DFT results

crystal & space group & system & functional & remark & result & measured \\
\hline
perovskite BaSnO3 & - & at 5 GPa & PET-OMAD-S (machine-learned potential) & - & longitudinal sound velocity v_l (polycrystalline) 6.486 km/s; v_t (polycrystal) 3.745 km/s; elastic-constant Debye temperature T_D 518.4 K & BaSnO3 (Pm-3m): Debye temperature = 497 K (single crystal, calorimetric, flux-grown, undoped); BaSnO3 (cubic, Pm-3m): transverse speed of sound = 3333 m/s (single crystal, 298 K, flux-grown); BaSnO3 (cubic, Pm-3m) at ambient pressure: longitudinal speed of sound = 6373 m/s (ceramic, about 95% dense, ultrasonic pulse-echo) \\
fluorite CdF2 & Fm-3m & - & DFT-PBEsol & doubtful & orientationally averaged effective hole mass (harmonic average) 2.740 mₑ & - \\